First-principles data

Crystal; Symmetry; Method; Remark; Result
MgAu2Al; P4/mmm, No. 123; MACE-MPA-0 (machine-learned potential); -; "elastic constant C44 42.51 GPa; ν (Hill average) 0.377; polycrystalline longitudinal sound velocity 3.467 km s⁻¹; isotropic aggregate VS 1.543 km s⁻¹; Debye temperature derived from elastic moduli 201.5 K"
TaVN; P31m; MACE-MPA-0 (machine-learned potential); -; "elastic constant C44 86.53 GPa; ν (Hill average) 0.341; polycrystalline longitudinal sound velocity 5.737 km s⁻¹; isotropic aggregate VS 2.821 km s⁻¹; Debye temperature derived from elastic moduli 410.3 K"
CuBS2; I-42d; DFT (PBEsol); -; "elastic constant C44 84.31 GPa; largest normal-mode wavenumber at the simulation cell's Brillouin-zone center 658.1 cm-1; ν (Hill average) 0.275; polycrystalline longitudinal sound velocity 7.215 km s⁻¹; isotropic aggregate VS 4.018 km s⁻¹; Debye temperature derived from elastic moduli 555.6 K"
LaRu2Al2; I4/mmm, No. 139; hybrid DFT (HSE06); doubtful: the cell is unstable against strain in DFT; "elastic constant C44 17.91 GPa; ν (Hill average) 0.335; polycrystalline longitudinal sound velocity 4.693 km s⁻¹; isotropic aggregate VS 2.340 km s⁻¹; Debye temperature derived from elastic moduli 292.9 K"
Co5Al3; Im-3m; DFT (PBEsol); -; "elastic constant C44 130.2 GPa; largest local magnetic moment (spin contribution) 1.679 μ_B; ν (Hill average) 0.333; polycrystalline longitudinal sound velocity 6.402 km s⁻¹; isotropic aggregate VS 3.204 km s⁻¹; Debye temperature derived from elastic moduli 479.8 K"
SrInFeF6; P3m1, No. 156; SevenNet-0 (machine-learned potential); -; "elastic constant C44 4.23 GPa; ν (Hill average) 0.410"
V8Pt; I4/mmm; MACE-MPA-0 (machine-learned potential); -; "elastic constant C44 54.00 GPa; ν (Hill average) 0.371; polycrystalline longitudinal sound velocity 5.948 km s⁻¹; isotropic aggregate VS 2.692 km s⁻¹; Debye temperature derived from elastic moduli 378.9 K"
Na2LiP; P6_3/mmc, No. 194; PET-MAD-S 1.6+D3(BJ) (machine-learned potential); -; "elastic constant C44 20.37 GPa; ν (Hill average) 0.188; polycrystalline longitudinal sound velocity 6.062 km s⁻¹; isotropic aggregate VS 3.760 km s⁻¹; Debye temperature derived from elastic moduli 460.0 K"